We ran r²SCAN on palladium platinum cadmium oxide (Pd$_2$PtCd$_2$O$_8$) in C2/m (on the lattice of Pd2PtZn2O8) and found that its mean NN distance is 1.980 Å and its mean distance d$_{avg}$ of the 5 nearest atoms from the Cd site is 2.177 Å. When ordered VSe$_{0.25}$Te$_{1.75}$ in P3m1 (on the lattice of Mo4SeTe7) is calculated with r²SCAN+rVV10, the mean NN distance is 2.662 Å and the mean distance d$_{avg}$ of the 6 nearest atoms from the V site is 2.671 Å. When barium calcium aluminum oxide (BaCaAl$_4$O$_8$) in Pm (-2.25% biaxial strain in the (100) plane, other dimensions held) is calculated with HSE, the mean NN distance is 1.951 Å, the minimum first-shell distance around Ca is 2.459 Å and the longest Ca–neighbour distance in the first coordination sphere is 2.917 Å. When CdB2Te4 in I422 (on the lattice of PbB2Te4) is calculated with GGA-PBEsol, the mean NN distance is 2.436 Å and the mean distance d$_{avg}$ of the 8 nearest atoms from the Cd site is 3.327 Å. We ran HSE on anatase TiO$_2$ (-1.5% uniaxial strain along [100], other dimensions held) and found that its mean NN distance is 1.911 Å, its minimum first-shell distance around O is 1.903 Å and its longest O–neighbour distance in the first coordination sphere is 1.994 Å. When NbPt$_3$ intermetallic in Pm$\bar{3}$m (+1.5% uniaxial strain along [001], other dimensions held) is calculated with r²SCAN, the mean NN distance is 2.810 Å, the minimum first-shell distance around Nb is 2.810 Å and the longest Nb–neighbour distance in the first coordination sphere is 2.831 Å. We ran GGA-PBEsol on CrPt$_{12}$Sn$_3$ intermetallic in P4/mmm (on the lattice of CrNi12Sn3) and found that its mean NN distance is 2.545 Å and its mean distance d$_{avg}$ of the 12 nearest atoms from the Pt site is 2.568 Å. When Ga$_5$AlAs$_4$Sb$_2$ in P3m1 (+2.4% biaxial strain in the (0001) plane, other dimensions held) is calculated with r²SCAN, the mean NN distance is 2.518 Å, the minimum first-shell distance around Al is 2.542 Å and the longest Al–neighbour distance in the first coordination sphere is 2.698 Å. When CeAuOS in Cmme (+5.4% shear strain between [010] and [001]) is calculated with GGA-PBEsol, the mean NN distance is 2.372 Å, the minimum first-shell distance around Au is 2.421 Å and the longest Au–neighbour distance in the first coordination sphere is 2.421 Å. When WPd4 in I4/m (on the lattice of WNi4) is calculated with GGA-PBEsol, the mean NN distance is 2.499 Å and the mean distance d$_{avg}$ of the 12 nearest atoms from the Pd site is 2.518 Å. We ran HSE06+D3 on calcium lead chloride (Ca$_2$PbCl$_6$) in P$\bar{3}$1m (+1.5% biaxial strain in the (0001) plane, other dimensions held) and found that its mean NN distance is 2.791 Å, its minimum first-shell distance around Ca is 2.776 Å and its longest Ca–neighbour distance in the first coordination sphere is 2.776 Å. We ran r²SCAN+rVV10 on NbSn$_4$S$_8$Se$_2$ in P3m1 (+4.5% shear strain between [11-20] and [0001]) and found that its mean NN distance is 2.564 Å, its minimum first-shell distance around Se is 2.638 Å and its longest Se–neighbour distance in the first coordination sphere is 2.667 Å.